When Zr5Te2Se2 (C2/m, #12) is calculated with PBEsol, the density of states within about 0.2 eV of the Fermi level is 0.589 states/eV per atom.
When WMoN2 (P3m1, #156) is calculated with PET-MAD-S 1.6 (machine-learned potential), the volume is 10.1 Å³ per atom.
We ran PBE+D3(BJ) on Ga4AlAs5 (R3m, #160) and found that its volume is 23.4 Å³ per atom.
We ran revPBE on WGeO4 (P2/c, #13) and found that its calculated smallest direct gap is 2.182 eV.